Calculated properties

With r2SCAN meta-GGA, we obtain for Sr2MnRh4Sn3 (P-4m2) a PDOS(E_F) of strontium 4d orbitals per eV per atom of Sr of 0.34, a PDOS(E_F) of manganese 3d orbitals per eV per atom of Mn of 0.19, a PDOS(E_F) of rhodium 4d orbitals per eV per atom of Rh of 0.39, a PDOS(E_F) of tin 5s orbitals per eV per atom of Sn of 0.057 and a PDOS(E_F) of tin 5p orbitals per eV per atom of Sn of 0.41. With r2SCAN meta-GGA, we obtain for lead fluoroberyllate (PbBeF4) (I41/amd) a splitting of the top two valence bands of 0.00 eV.